DFT results

monoclinic HfO2, As_Hf defect, net magnetization 0 μB (q = -3), 1 μB (q = -4)
functional: DD-r2SCAN
remark: one charge is never the lowest (negative U); the same atoms are lower as another defect; a lower electronic state was found; it has rearranged away from the named sites; such values missed their lab check
vertical photoionization energy for electron emission from charge state -4: 3.59 eV

monoclinic Ga2O3, Ag_Ga defect, at the Ga site with 6 O neighbors (average distance 2.00 Å), spin moment 1 μB in the -1 charge state and 0 μB in the -2 charge state
functional: DD-r2SCAN
charge-state transition level (1−/2−) referenced to the VBM: 4.10 eV
charge-state transition level (1−/2−) under the CBM: 1.44 eV

4H-SiC, O_C–V_Si complex, hk configuration, C(h) and Si(k) sites, total magnetic moment 1 μ_B for q = +1 and 2 μ_B for q = 0
functional: DD-r2SCAN
remark: may be a broken-symmetry spin state; such values missed their lab check
luminescence band width at 0 K for capture of an electron by the defect with charge +1: 0.34 eV
spectral width of the emission at T = 0 K (h⁺ capture, initial q = 0): 0.35 eV

Al3Ru2 (#139), Ru_i defect
functional: r2SCAN + dilute-defect thermodynamics
remark: not checked against measurements
low-T effective defect formation energy, E_f^eff, for the on-stoichiometry crystal: 6.34 eV

near-interface O vacancy in SiO2/Si(110), at a depth of 5.5 Å in amorphous SiO2 from interface 2, 2-fold coordinated by Si
functional: HISS
remark: one site in one model; not converged with the cell's size; the same calculation in HSE06 missed its lab check
U_eff (q = +1): -1.04 eV

otherwise H-covered Si(001)-2×1, reaction SiHCl3(g) → SiCl3* + H* (dissociative adsorption; SiCl3 goes to the Si atom and H to the Ge atom) at the two atoms of one dimer (bare Si and bare Ge), 2.36 nm² cell
functional: transition-state theory on r2SCAN+rVV10
remark: this method missed its lab check on barriers
log₁₀ of the rate of crossing the barrier from the gas, per free site, in s⁻¹, at p = 1 Torr and T = 400 °C: -1.0
log₁₀ of the rate of crossing the barrier from the gas, per free site, in s⁻¹, at p = 1 Torr and T = 600 °C: -0.4
log₁₀ of the rate of crossing the barrier from the gas, per free site, in s⁻¹, at p = 1 Torr and T = 800 °C: 0.0
log₁₀ of the rate of crossing the barrier from the gas, per free site, in s⁻¹, at p = 1 Torr and T = 1000 °C: 0.3
log10 of the rate constant in s⁻¹ from the adsorbed state at 400 °C: 7.4
log10 of the rate constant in s⁻¹ from the adsorbed state at 600 °C: 8.4

V_O–H complex near the a-Al2O3/a-In3GaZn2O8 interface, at a depth of 2.6 Å in amorphous In3GaZn2O8 from interface 1
functional: HSE06
remark: one site in one model; the passivant doesn't stay bonded at the defect; includes a wider rearrangement of the stack; its depth differs with its charge; not checked against measurements
hydrogen binding energy with respect to interstitial H 5.3 Å into amorphous In3GaZn2O8 (positive = bound), Fermi level at the conduction-band minimum of amorphous In3GaZn2O8: -0.35 eV

H2O adsorbed on hydroxylated MgO(111), with 13.1 bridging OH per nm², undissociated, 1.09 molecules/nm²
functional: ωB97M-V//r2SCAN+rVV10
remark: not checked against measurements
adsorption energy E_ads (negative = exothermic): -0.45 eV

the aqueous cleavage of the Si-O bond of Si(OSiH3)(OH)2-OSiH3 (a cluster model of SiO2) by OH⁻ with N(CH3)4⁺, 3 further explicit waters, etchant at 1 mol/L, its parts already together, associative path
functional: r2SCAN-D4/SMD//B3LYP-D4
remark: this method missed its lab check; the change with temperature is unreliable
log10(k_Eyring/s⁻¹) per bond at 80 °C with 1 mol/L pre-associated etchant: 4.0

CH2CCHC adsorbed on the (010) surface of ScSi with mixed Sc/Si termination (lattice parameters c < a < b)
functional: optB88-vdW//rev-vdW-DF2
remark: the same calculation in rev-vdW-DF2 missed its lab check
ΔE_f [CH4(g)/H2(g) reference]: 4.72 eV

amorphous phase of In-Ga-Zn-O with 1:3:2 cation stoichiometry, O vacancy (charge +1; the missing O was bonded to 2 In and 2 Zn; nearest metals In at 1.9 Å, In at 2.3 Å, Zn at 2.3 Å, Zn at 2.4 Å and Zn at 3.4 Å)
functional: LAK on r2SCAN geometries
remark: not checked against measurements; a learned potential made the glass; this form is never the stable one in HSE06
RMS field spread σ_B of the whole In, Ga and H EPR hyperfine pattern about its center of gravity: 378.6 mT
rms width of the whole ESR spectrum from In, Ga and H hyperfine coupling with the dominant nucleus omitted: 44.4 mT
spin PR (fraction of the ~170-atom supercell): 0.049

CH3C(O)2CHC(CH2)O(ads) → CH3C(O)2CHC(CH)O(ads) + H(ads) on the Ru(10-15) surface
functional: r2SCAN+rVV10//rev-vdW-DF2
remark: the same calculation in rev-vdW-DF2 missed its lab check
intrinsic activation energy of the surface step, from the adsorbed reactant: 1.11 eV

substitutional I at the Ti site 2.8 Å below the Si/Ti-terminated C54-TiSi2(131) surface, a < b < c setting, I relaxes off-site
functional: r2SCAN+rVV10 on rescaled rev-vdW-DF2 geometries
remark: the same calculation in rev-vdW-DF2 missed its lab check on pure metals; a host atom moved far off its site; metastable, as a structure with a displaced host atom lies over 1 eV lower
substitutional formation energy E_f (μ_I from gaseous HI minus 1/2 H2, μ_Ti from bulk solid Ti): 6.23 eV

B at the fcc Rh Σ5 (210)[001] symmetric tilt GB, one solute per 0.81 nm² of boundary area
functional: r²SCAN
remark: only its sign was checked against measurements; the host has moments that may be an artifact
free-surface minus interface segregation energy per solute atom (Rice-Wang, negative = embrittling), with the solute at its as-cleaved surface site: 0.44 eV
change in the Griffith work of interfacial separation due to the solute (solute left at the site where cleavage finds it): 0.09 J m⁻²

adsorbed Cl atom on TiN(100) with mixed N–Ti termination
functional: r2SCAN+rVV10//rev-vdW-DF2
remark: the same calculation in rev-vdW-DF2 missed its lab check
E_ads (negative if bound): -4.20 eV
ΔE_f [HCl(g)/H2(g) reference]: -1.93 eV

H3PO4 attack on a Ge(OH)3-OSiH3 cluster representing oxidized SiGe with Ge–O bond rupture in aqueous medium, extra explicit waters: 3, etchant: 1 M, mechanism: associative
functional: ωB97M-V/SMD//B3LYP-D4
remark: this method missed its lab check
gas-phase electronic energy term in the Gibbs free energy barrier ΔG‡ at 25 °C: -93.9 kJ mol⁻¹
implicit solvation contribution to the free energy barrier at 25 °C: 57.5 kJ mol⁻¹
vibrational zero-point term in the activation Gibbs energy at T = 25 °C: 7.8 kJ mol⁻¹
thermal enthalpy part of the Gibbs energy barrier at 25 °C: -7.3 kJ mol⁻¹
entropy term (-TΔS) of the free energy barrier at 25 °C: 74.8 kJ mol⁻¹